Computed values

With HSEsol+SOC, we obtain for InAu2Sb in Pm (-1.5% uniaxial strain along [010]) (remark: doubtful: it relaxed to a cell whose proportions differ from the given one's by over 8%) an average volume per atom of 20.9 A^3/atom.
Calculations on tetragonal AuBr in I4₁/amd (on the lattice of AuCl) with LDA yield a calculated smallest direct gap of 1.134 eV.
Calculations on orthorhombic Ca₂Sr₂RbCs₃As₄ in Fmm2 with PBEsol (remark: doubtful) yield an average electronic part of the relative permittivity of 6.284 and a direction-averaged n(0) of 2.507.
With HSE06, we obtain for MgZnSe2 in Pmn21 a density of 4.491 g/cm³, a mean nearest-neighbour distance of 2.464 Å, a lattice parameter along the a axis of 3.868 Å, a unit cell dimension b of 7.826 Å, a lattice parameter c of 6.048 Å and an average Zn-site bond length (4 nearest neighbors) of 2.484 Å.
With GW (G₀W₀@r²SCAN), we obtain for rhombohedral CdPb₄STe₄ in R3̄m (+0.8% biaxial strain in the (0001) plane) a calculated band gap of 0.96 eV.
With PBEsol, we obtain for MgTaIr2 in I4/mmm a lowest ω_opt(Γ) (< 0 if imaginary) of 120.8 cm⁻¹, a basal-plane resistivity due to electron-phonon scattering at room temperature of 64.83 micro-ohm cm, a c-axis resistivity due to electron-phonon scattering at room temperature of 4.611 micro-ohm cm, an electron-phonon coupling strength λ of 0.226 and an electron mean free path (EMFP) at room temperature of 19.14 nm.
Calculations on rhombohedral CuNb₂C in R3̄m with r2SCAN yield an enthalpy of formation of -0.29 eV atom⁻¹.
With LDA, we obtain for tetragonal GaAg₂Ti₃ in P4/mmm a density of states N(E) averaged over approximately E_F ± 0.2 eV of 1.016 states/eV per atom.